First-principles data

r2SCAN+rVV10 shifted to the HSE06 gap run on monoclinic HfS2Cl2 in C2/m, monoclinic finished: calculated absorption threshold measured from the band-gap energy = 0.74 eV, direct absorption edge (α = 10 μm⁻¹) = 4.37 eV, 589 nm absorption coefficient due to k-conserving transitions = 0.00 per μm, theoretical maximum power conversion efficiency of a 0.5 μm thick solar cell from direct absorption = 4.8 %
r2SCAN run on rhombohedral Ce3NpO8 in R-3m, rhombohedral finished: magnitude of m_s(Np) with SOC = 2.44 μB, total spin magnetization with SOC = 2.84 μB per formula unit